Calculated properties

## ZrV2Ga4 (I4/mmm)
PET-OMat-S (machine-learned potential) results
elastic constant C$_{44}$: 75.79 GPa
ν$_H$: 0.221
speed of sound (longitudinal, polycrystalline): 5.738 km s⁻¹
speed of sound (shear waves, polycrystal): 3.434 km s⁻¹
Debye temperature (elastic): 451.7 K